Calculated properties

Q: What does rev-vdW-DF2 give for a 2D sheet of ordered In0.25Ga0.75Se (No. 8) (1 layer) (remark: doubtful)?
A: The valence band maximum below the vacuum level is 6.02 eV.